First-principles data

At the PBEsol on r2SCAN+rVV10 geometries level, a polar Pca2_1 Hf0.5Zr0.5O2(001) slab between the (111) faces of two gold electrodes shorted together (8 cation planes thick, ordered alloy, fcc Au strained to fit the film, abrupt single-domain model, polarization counted from cubic fluorite, polarized from bottom to top, with one O moved from the film's outermost layer into the electrode at the top interface, one per 79 Å², neutral cell) (remark: the same calculation in r2SCAN+rVV10 missed its lab check; an electrode reconstructed; the defect may be spread over several sites) shows an energy to move that O into the electrode of 3.59 eV.